1. bare Ru(0001) surface, reaction Ru(dmpd)2 → C14H21Ru* + H* (by C-H scission; Ru(dmpd)2 = bis(2,4-dimethylpentadienyl)ruthenium) at a full inhibitor layer of acetic acid (bound by AcOH → C2H3O2* + ½ H2; 7.6 per nm²), less one molecule per cell,, 1.57 nm² cell: rev-vdW-DF2//r2SCAN+rVV10 (remark: not checked against measurements; a product has no bond to the surface, and might desorb) reaction energy from the separated reactants to the adsorbed products 0.72 eV